When the (O_{i}–P_{Ge}) defect complex in germanium-I (most favourable atomic arrangement for each defect charge) is calculated with HSE06, the defect relaxation volume in charge state +1 at EF = E_VBM is 10.0 Å3, the relaxation volume for q = +1, EF at the CBM is 18.2 Å3, the min. slope of formation energy vs. (001) biaxial tensile strain across orientational variants of the defect, q = +1, EF = VBM is -64 meV/%, the biaxial strain coefficient of the defect formation energy ((001) plane, tensile positive), highest value over all orientations, charge state +1, Fermi energy at the valence-band edge is -56 meV/%, the strain derivative of the defect formation energy for uniaxial stress along [110] (tensile strain positive), charge state +1, EF at the VBM, minimum over defect orientations is -80 meV/% and the max ∂E_form/∂ε for [110] uniaxial stress, tension positive, maximum taken over orientations, charge state q = +1, εF = VBM is 17 meV/%. We ran r²SCAN on HSE06 geometries on a vacancy of Al next to a vacancy of O in theta-Al2O3 [C2/m] (charge 0, spin 1/2, on the Al site with 4 O at a mean 1.77 Å and the O site with 3 Al at a mean 1.83 Å, about Cs symmetry, nucleus: Al with 4 O at 1.75 to 1.80 Å, 4.32 Å from the atom with the most spin, mean of 2 alike) and found that its ²⁷Al quadrupolar coupling constant is 5.28 MHz and its Voronoi spin population of the atom is 0.000 electrons.